Within r²SCAN+U shifted to the HSE06 gap, Na2GaCrF8 (space group Cmmm) is found to have a refractive index n along [100] at λ = 589 nm of 1.46, a refractive index for 589 nm light polarised parallel to the b-axis of 1.41 and a n (E ∥ c, λ = 589 nm) of 1.46.
Within r²SCAN+U shifted to the HSE06 gap, Cs3Rb3ZnCoO5 (space group Cm) is found to have a refractive index at 28° from [001] at a wavelength of 589 nm of 1.84, a refractive index for 589 nm light polarised parallel to the b-axis of 1.89 and a n (λ = 589 nm, E at 34° to a) of 1.93.
Y3Si2O8Cl (space group Pnma) was studied in r²SCAN shifted to the HSE06 gap, where its refractive index n along [100] at λ = 589 nm equals 1.80, its refractive index for 589 nm light polarised parallel to the b-axis equals 1.81 and its n (E ∥ c, λ = 589 nm) equals 1.81.
Within r²SCAN+U shifted to the HSE06 gap, orthorhombic Cr2O4Sr (space group Pnma) is found to have a refractive index n along [100] at λ = 589 nm of 2.13, a refractive index for 589 nm light polarised parallel to the b-axis of 2.18 and a n (E ∥ c, λ = 589 nm) of 2.15.